DFT results

cubic Dy₂O₃, substitutional lanthanum impurity at the dysprosium site, 8a site, CN = 6 (O), d_avg = 2.28 Å by hybrid DFT (HSE06) (remark: this charge state isn't settled) => r_min(La–O), charge state q = +2 2.29 angstrom, La displacement from the ideal lattice site, charge state +2 0.07 angstrom
rhombohedral LaAlO₃, substitutional titanium impurity at the lanthanum site by DFT (r2SCAN) => r_min(Ti–O), charge state q = +1 1.87 angstrom, Ti displacement from the ideal lattice site, charge state +1 0.88 angstrom, r_min(Ti–O), charge state q = 0 2.04 angstrom, Ti displacement from the ideal lattice site, charge state 0 0.83 angstrom, r_min(Ti–O), charge state q = -1 2.16 angstrom, Ti displacement from the ideal lattice site, charge state -1 0.74 angstrom